## MgZn$_{3}$S$_{4}$ (I-42m)
r2SCAN meta-GGA results
m$_{e}$* (DOS): 0.22 m0
effective DOS N$_{c}$ (T = 300 K): 2.6e+18 cm⁻³
energy separation between the two lowest conduction bands: 0.76 eV
hole effective mass: 0.93 m0
valence-band density-of-states effective mass: 2.7 m0
N$_{v}$ at 300 K: 1.1e+20 cm⁻³